DFT results

- OH/Ir(111) with 1.2 EtCp nm⁻² preadsorbed, 1.61 nm² cell: r2SCAN+rVV10//rev-vdW-DF2 (remark: the same calculation in rev-vdW-DF2 missed its lab check on clean surfaces) formation energy (against H2O(g) and H2(g)) 0.06 eV